Calculated properties

* Rb₂NaCaF₆ (space group #225): mBEEF formation energy from the elements -2.99 eV atom⁻¹
* PtPdSe₄ (space group #12), -1.5% biaxial strain in the (100) plane: HSE06+D3(BJ) volume 18.6 A^3/atom